[DFT (r2SCAN)] rhodium at the Σ11 (332)[1-10] symmetric tilt boundary of body-centered cubic Mo, Γ = 1/0.93 atoms/nm² (remark: not checked against measurements): E_seg^FS (substitutional site in bulk Mo → most stable site on either fracture surface, negative = bound) = -1.27 eV
[DFT (r2SCAN)] In at the coincidence interface of Mo(110) with Ti-terminated TiN(111), one solute atom per 0.98 nm², matched at 14:13 surface cells, rotated by 0.8°, TiN strained by 0.2% and -2.7% (remark: not checked against measurements; an idealized interface, with no sites tried inside the TiN): fracture-surface segregation energy of a solute from a substitutional site in bulk Mo to the TiN fracture surface, negative if bound = -1.49 eV